First-principles data

Task: estimate the r²SCAN result for Pt5Cu4Sb in #83.
Answer: theoretical electronic band gap 0.00 eV

Q: What does GGA-PBE give for Cs2MnSnS4 in #82?
A: The theoretical electronic band gap is 0.96 eV.